First-principles data

Task: estimate the r²SCAN+rVV10 result for Al2B2N3As in Pmm2.
Answer: volume 13.9 Å^3/atom

Q: What does PET-OMAD-S (machine-learned potential) give for cubic KSb2 in Fd-3m?
A: The formation energy is -0.31 eV atom⁻¹.

Task: estimate the PBE+U result for orthorhombic EuHo2SSe3 in Pnma.
Answer: volume 26.5 Å^3/atom

Q: What does rSCAN give for MnP-type NiSi in Pnma?
A: The electronic DOS in a window of about ±0.2 eV centered on the Fermi energy is 0.245 states/eV per atom.

Task: estimate the DFT-PBE result for marcasite-type RuSb2 in Pnnm ((001) plane strained biaxially by -2.4%).
Answer: energy difference ΔE with respect to the unstrained lattice 25.71 meV per atom and average in-plane normal stress (+ tensile, − compressive) -8.117 GPa

Q: What does DFT-r2SCAN give for a two-dimensional structure of TiSSe (remark: doubtful)?
A: The work function is 5.47 eV.

Q: What does DFT-PBEsol give for monoclinic Ga2Al2P3As in Pm (+3.6% equibiaxial strain in (100), other strain components zero)?
A: The calculated smallest direct gap is 0.890 eV.

Q: What does DFT-PBEsol give for Rb4Ca3CdCl12 in Im-3m (+1.5% uniaxial strain along [001], other dimensions held)?
A: The m_e* is 0.46 m0.

Q: What does DFT (LDA) give for trigonal Sn2Mo2SSe7 in P3m1 (+1.6% equibiaxial strain in (11-20), other strain components zero)?
A: The electronic DOS in a window of about ±0.4 eV centered on the Fermi energy is 0.380 states/eV per atom.

Task: estimate the MACE-MPA-0 (machine-learned potential) result for hexagonal Pt4GeV in P-6m2 ((0001) plane strained biaxially by +2.4%).
Answer: volume 15.8 Å^3/atom

Q: What does DFT-PBEsol give for orthorhombic BaSrPb2O6 in Imm2 ([100], [010] shear strain component = +3%)?
A: The nearest-neighbor distance averaged over all atoms is 2.252 angstrom, the distance from oxygen to the closest atom in its first coordination shell is 2.165 angstrom and the distance from O to its farthest first-shell neighbor is 2.194 angstrom.

Task: estimate the DFT-PBE result for rhombohedral TaCrCN in R3m.
Answer: volume 10.0 Å^3/atom

Task: estimate the DFT-PBEsol result for rhombohedral Ge2SnN4 in R3m.
Answer: volume 11.1 Å^3/atom

Q: What does LAK give for Y3Al2InN6 in P31m?
A: The m_e* is 0.27 m0.

Task: estimate the DFT-PBE result for orthorhombic ScNbO4 in Cmmm ((010) plane strained biaxially by -2.4%).
Answer: unit cell dimension a 6.533 angstrom, b-axis lattice constant 6.985 angstrom, lattice parameter c 3.054 angstrom, volumetric mass density 4.811 g cm⁻³, nearest-neighbor distance averaged over all atoms 1.972 angstrom and distance from niobium to the closest atom in its first coordination shell 1.927 angstrom

Q: What does DFT-PBEsol give for beta-SiC (ε_[110] = +2.4%, uniaxial)?
A: The energy difference ΔE with respect to the unstrained lattice is 8.040 meV per atom and the uniaxial stress (tension positive) is 10.21 GPa.